amorphous In-Ga-Zn-O (In:Ga:Zn = 2:1:3), In atom (bonded to 6 O at 2.11 to 2.29 Å), pristine structure from quench run 5 / HSE06 on r2SCAN geometries (remark: such values missed their lab check, which had only other elements; a learned potential made the glass) / quadrupole coupling C_Q of ¹¹⁵In: -180 MHz
amorphous In-Ga-Zn-O (In:Ga:Zn = 2:3:1), In atom (bonded to 6 O; 3.24 Å from the defect) at interstitial H (charge -1; as H on metal; nearest metals Ga at 1.5 Å, Ga at 2.5 Å, Ga at 2.7 Å, In at 2.9 Å and In at 3.2 Å) / HSE06 on r2SCAN geometries (remark: such values missed their lab check, which had only other elements; a learned potential made the glass; usually not the lowest form at this charge; the sign means little, as η is near 1) / quadrupole coupling C_Q of ¹¹⁵In: -121 MHz
amorphous In-Ga-Zn-O (In:Ga:Zn = 3:1:1), In atom (bonded to 6 O; 3.76 Å from the defect) (the lower in coupling of 2 such) at an O vacancy holding two H (charge 0; as two H on metals; the missing O was bonded to 4 In; nearest metals In at 2.1 Å, In at 2.2 Å, In at 2.4 Å, In at 2.6 Å and In at 3.8 Å) / r²SCAN (remark: such values missed their lab check, which had only other elements; a learned potential made the glass; the structure isn't a minimum in HSE06) / quadrupole coupling C_Q of ¹¹⁵In: -249 MHz / field-gradient asymmetry η: 0.88
amorphous In2O3, In atom (bonded to 6 O; to 5 O without the defect; 3.61 Å from the defect) at interstitial H (charge +1; as a hydroxyl; nearest metals In at 2.6 Å, In at 2.7 Å, In at 2.8 Å, In at 2.9 Å and In at 2.9 Å) / HSE06 on r2SCAN geometries (remark: such values missed their lab check, which had only other elements; a learned potential made the glass) / quadrupole coupling C_Q of ¹¹⁵In: 280 MHz
amorphous In-Zn oxide (In:Zn = 5:1), In atom (bonded to 6 O; to 7 O without the defect; 3.42 Å from the defect) at an O vacancy holding one H (charge +1; as H on metal; the missing O was bonded to 3 In and 1 Zn; nearest metals In at 1.8 Å, In at 2.0 Å, Zn at 2.2 Å, In at 2.4 Å and In at 3.4 Å) / LAK on r2SCAN geometries (remark: such values missed their lab check, which had only other elements; a learned potential made the glass; includes a lasting rearrangement of the glass) / quadrupole coupling C_Q of ¹¹⁵In: -142 MHz
amorphous ternary oxide containing indium and gallium in a mole ratio of 2 to 1, In atom (bonded to 5 O at 2.05 to 2.34 Å), pristine structure from quench run 3 / HSE06 on r2SCAN geometries (remark: such values missed their lab check, which had only other elements; a learned potential made the glass) / quadrupole coupling C_Q of ¹¹⁵In: -275 MHz
amorphous In-Ga-Zn oxide (In:Ga:Zn = 10:1:1), In atom (bonded to 6 O; 2.60 Å from the defect) at an O vacancy holding two H (charge +2; as one H on metal and a hydroxyl; the missing O was bonded to 2 In and 1 Ga; nearest metals Ga at 1.8 Å, In at 2.0 Å, In at 2.3 Å, In at 3.2 Å and In at 3.5 Å) / r²SCAN (remark: such values missed their lab check, which had only other elements; a learned potential made the glass) / quadrupole coupling C_Q of ¹¹⁵In: -115 MHz / field-gradient asymmetry η: 0.76
amorphous ternary oxide containing indium and zinc in a mole ratio of 1 to 1, In atom (bonded to 5 O and 1 H; to 6 O without the defect; 2.25 Å from the defect) at an O vacancy with one H 3.4 Å away (charge -1; as H on metal; the missing O was bonded to 3 In and 1 Zn; the metals nearest to the vacant site are Zn at 1.6 Å, In at 1.9 Å, In at 1.9 Å, In at 2.8 Å and In at 3.4 Å) / r²SCAN (remark: such values missed their lab check, which had only other elements; a learned potential made the glass; it may ionize in a larger cell; metals trap two of the electrons, and in HSE06 such forms are almost never as stable as charge +1) / quadrupole coupling C_Q of ¹¹⁵In: -171 MHz / field-gradient asymmetry η: 0.07
amorphous ternary oxide containing indium and zinc in a mole ratio of 2 to 1, In atom (neighbours O at 2.12, 2.13, 2.14 and 2.14 Å; H at 1.87 Å; nearest metal In at 3.13 Å; 1.87 Å from the defect) at interstitial H (charge -1; as H on metal; nearest metals In at 1.9 Å, In at 2.0 Å, Zn at 2.5 Å, Zn at 2.8 Å and In at 3.0 Å) / LAK on r2SCAN geometries (remark: such values missed their lab check, which had only other elements; a learned potential made the glass; usually not the lowest form at this charge) / quadrupole coupling C_Q of ¹¹⁵In: 165 MHz / field-gradient asymmetry η: 0.81
amorphous In-Ga-Zn-O (In:Ga:Zn = 1:1:2), In atom (bonded to 6 O at 2.13 to 2.39 Å), pristine structure from quench run 8 / HSE06 on r2SCAN geometries (remark: such values missed their lab check, which had only other elements; a learned potential made the glass) / quadrupole coupling C_Q of ¹¹⁵In: 135 MHz
amorphous In-Ga-Zn-O (In:Ga:Zn = 3:2:1), In atom (neighbours O at 2.07, 2.17, 2.18 and 2.28 Å; H at 1.75 Å; nearest metal Ga at 3.22 Å; 1.75 Å from the defect) at interstitial H (charge -1; as H on metal; nearest metals In at 1.8 Å, Ga at 2.5 Å, Zn at 2.7 Å, In at 3.0 Å and Ga at 3.1 Å) / LAK on r2SCAN geometries (remark: such values missed their lab check, which had only other elements; a learned potential made the glass; usually not the lowest form at this charge) / quadrupole coupling C_Q of ¹¹⁵In: -431 MHz / field-gradient asymmetry η: 0.37
amorphous In-Ga-Zn-O (In:Ga:Zn = 5:1:6), In atom (bonded to 5 O; 2.88 Å from the defect) at an O vacancy holding two H (charge +2; as one H on metal and a hydroxyl; the missing O was bonded to 1 In and 2 Zn; nearest metals Zn at 1.9 Å, Zn at 2.0 Å, In at 2.2 Å, Zn at 2.7 Å and Zn at 3.1 Å) / HSE06 on r2SCAN geometries (remark: such values missed their lab check, which had only other elements; a learned potential made the glass) / quadrupole coupling C_Q of ¹¹⁵In: 301 MHz
amorphous In-Ga oxide (In:Ga = 1:2), In atom (bonded to 6 O; 2.51 Å from the defect) at interstitial H (charge -1; as a hydroxyl; nearest metals In at 2.5 Å, In at 2.5 Å, Ga at 2.5 Å, Ga at 2.6 Å and In at 2.6 Å) / r²SCAN (remark: such values missed their lab check, which had only other elements; a learned potential made the glass; metals trap two of the electrons, and in HSE06 such forms are almost never as stable as charge +1) / quadrupole coupling C_Q of ¹¹⁵In: 145 MHz / field-gradient asymmetry η: 0.69
amorphous ternary oxide containing indium and gallium in a mole ratio of 1 to 1, In atom (bonded to 5 O at 2.05 to 2.21 Å), pristine structure from quench run 5 / HSE06 on r2SCAN geometries (remark: such values missed their lab check, which had only other elements; a learned potential made the glass) / quadrupole coupling C_Q of ¹¹⁵In: 294 MHz
amorphous In-Zn oxide (In:Zn = 1:3), In atom (bonded to 6 O; 3.49 Å from the defect) at interstitial H (charge +1; as a hydroxyl; nearest metals Zn at 2.2 Å, Zn at 2.5 Å, In at 2.7 Å, In at 2.8 Å and Zn at 2.8 Å) / HSE06 on r2SCAN geometries (remark: such values missed their lab check, which had only other elements; a learned potential made the glass; the sign means little, as η is near 1) / quadrupole coupling C_Q of ¹¹⁵In: -211 MHz
amorphous ternary oxide containing indium and gallium in a mole ratio of 3 to 1, In atom (bonded to 4 O; 3.96 Å from the defect) at an O vacancy with one H 3.2 Å away (charge -1; as H on metal; the missing O was bonded to 4 In; the metals nearest to the vacant site are In at 1.8 Å, In at 1.8 Å, In at 2.4 Å, In at 3.8 Å and In at 3.8 Å) / LAK on r2SCAN geometries (remark: such values missed their lab check, which had only other elements; a learned potential made the glass; metals trap two of the electrons, and in HSE06 such forms are almost never as stable as charge +1) / quadrupole coupling C_Q of ¹¹⁵In: 248 MHz